PtAl (P213), free-standing 0.73 nm thick (100) film, 6 atomic layers, both faces Al/Pt-terminated and cut 0.92 Å above the next Al/Pt layer, with 4.2 H atoms/nm² adsorbed in an ordered layer on the top face
functional: DFT (r2SCAN)
separation of atomic planes 1 and 2 from the top after relaxation: 0.778 Å
separation of atomic planes 2 and 3 from the top after relaxation: 1.619 Å
separation of atomic planes 3 and 4 from the top after relaxation: 0.831 Å